compound  case  theory  remark  ⁷¹Ga quadrupolar coupling constant C_Q [MHz]
amorphous InGaZnO4 (cooled at 3 K/ps)  Ga atom (bonded to 4 O; 3.93 Å from the defect) at an O vacancy holding one H (charge -1; as H on metal; the missing O was bonded to 1 In and 2 Ga; nearest metals Ga at 1.6 Å, In at 1.6 Å, Ga at 2.2 Å, In at 3.1 Å and Ga at 3.6 Å)  LAK on r2SCAN geometries  such values missed their lab check; a learned potential made the glass; metals trap two of the electrons, and in HSE06 such forms are almost never as stable as charge +1  25.7